r2SCAN meta-GGA predicts that DyMn2 (Fd-3m) has a L* value of 75, a color coordinate a* of 3, a CIELAB yellow-blue coordinate b* of 1 and a C* value in CIELAB color space of 4. r2SCAN+rVV10 shifted to the HSE06 gap gives Dy₃NpRb₄S₈ (#166) an ordinary index no at 589 nm (E ⊥ c) of 2.53 and a RI at 589 nm (along c) of 2.15. r2SCAN meta-GGA predicts that Ag₂BiSbSe₄ (#74) has an energy separation between the two highest valence bands of 0.00 eV. r2SCAN shifted to the HSE06 gap predicts that ScTaPd2Sn2 (Pmn21) has a refractive index along the a axis at 589 nm of 5.64, a b-axis refractive index at 589 nm of 5.50 and a RI at 589 nm (along c) of 5.46.